{"formula": "CaFeAgP", "sg": "P4/nmm", "xc": "r²SCAN", "E_f [eV/atom]": -0.56}
{"formula": "SrCoRhGe2", "sg": "I-4m2", "xc": "r²SCAN", "bulk resistivity times mean free path along the axis where the product is largest [×10⁻¹⁶ Ω m²]": 29.3}
{"formula": "Ta2MnCo3 intermetallic", "sg": "R-3m, rhombohedral", "xc": "r²SCAN", "average Bader volume per Ta atom [Å³]": 14.4, "average Bader volume per Mn atom [Å³]": 11.1, "average Bader volume per Co atom [Å³]": 12.4}
{"formula": "CrRu5Ir6 intermetallic", "sg": "Cmmm, orthorhombic", "case": "193Ir Mössbauer spectrum", "xc": "r²SCAN", "average Mössbauer isomer shift (IS) referenced to iridium metal [mm/s]": 0.83}
{"formula": "Y2NbRuSi2", "sg": "P-4m2", "xc": "r²SCAN", "nearest-neighbour bond length d(Nb–Si) [angstrom]": 2.60, "nearest-neighbour bond length d(Ru–Si) [angstrom]": 2.60, "nearest-neighbour bond length d(Y–Si) [angstrom]": 2.95}
{"formula": "CuInF6", "sg": "C2/m", "xc": "r2SCAN+rVV10", "V_zz(Cu) [×10²¹ V/m²]": -0.85, "EFG asymmetry parameter η at the Cu site": 0.39, "magnitude of C_Q(Cu) [MHz]": 4.50, "highest pure quadrupole resonance frequency of copper [MHz]": 2.31, "V_zz(In) [×10²¹ V/m²]": 8.97, "EFG asymmetry parameter η at the In site": 0.84}
{"formula": "Sr3In3Ga8", "sg": "Immm", "xc": "r²SCAN", "interband contribution to ε_2 at 0.5 eV": 106, "interband contribution to ε_2 at 0.75 eV": 63, "interband contribution to ε_2 at 1 eV": 42, "interband contribution to ε_2 at 1.25 eV": 29, "interband contribution to ε_2 at 1.5 eV": 26, "interband contribution to ε_2 at 2 eV": 25}
{"formula": "ErZnTl intermetallic", "sg": "P63/mmc, hexagonal", "xc": "r²SCAN", "lightness (L*)": 75, "CIELAB a* (+ red, − green)": 6, "CIELAB b* (+ yellow, − blue)": -1, "metric chroma C*_ab": 6}
{"formula": "C6H4Br2O2S", "sg": "Cc, monoclinic", "xc": "r2SCAN+rVV10", "average Bader volume per C atom [Å³]": 8.8, "average Bader volume per H atom [Å³]": 6.0, "average Bader volume per O atom [Å³]": 13.5, "average Bader volume per S atom [Å³]": 24.1, "average Bader volume per Br atom [Å³]": 35.8}
{"formula": "Tl3PbI5 (thallium lead iodide)", "sg": "P212121, orthorhombic", "xc": "r2SCAN+rVV10", "valence-band separation E_v1 − E_v2 [eV]": 0.00}
{"formula": "GeS5Y6", "sg": "C2/m, monoclinic", "xc": "r²SCAN", "g(E_F) [per eV per atom]": 0.35}
{"formula": "Pd4CuGaP", "sg": "P4/mmm", "xc": "r²SCAN", "unscreened plasma energy of the conduction electrons [eV]": 5.31, "minimum Drude plasma frequency over polarization directions [eV]": 5.00, "lowest-energy plasmon [eV]": 17.49, "plasmonic quality factor −ε_1/ε_2 at 633 nm": 0.17, "fraction of incident sunlight absorbed by an opaque specimen [%]": 39, "fraction of daylight transmitted by a 10-nm-thick film [%]": 23}